Calculated properties

Ru2YSi2 (space group #139), relaxed using the r2SCAN functional
functional: HSE06 + Boltzmann transport with a constant relaxation time
remark: the same calculation in r2SCAN missed its lab check on Hall coefficients for a constant mean free path
ordinary Hall coefficient R0 at 295 K in a weak field parallel to a (negative for electron-like carriers): 2.59 ×10⁻¹⁰ m³/C
295 K low-field ordinary Hall coefficient (B along c, electrons negative, holes positive): 0.189 ×10⁻¹⁰ m³/C
ordinary RH at 295 K (low-field limit, directional average, negative if electron-like): 1.79 ×10⁻¹⁰ m³/C

CoMo2B2 (space group #71), c > b > a
functional: r2SCAN + Boltzmann transport with electron-phonon scattering
remark: this method missed its lab check on Hall coefficients for a constant mean free path
ordinary Hall coefficient R0 at 295 K in a weak field parallel to a (negative for electron-like carriers): 0.484 ×10⁻¹⁰ m³/C
initial slope dρ_H/dB of the ordinary Hall resistivity for B ∥ b at 295 K (negative if electron-like): -1.78 ×10⁻¹⁰ m³/C
295 K low-field ordinary Hall coefficient (B along c, electrons negative, holes positive): 2.18 ×10⁻¹⁰ m³/C
ordinary RH at 295 K (low-field limit, directional average, negative if electron-like): 0.294 ×10⁻¹⁰ m³/C
Hall mobility μH limited by electron-phonon scattering (T = 295 K, from orientationally averaged quantities): 1.5 cm2/V·s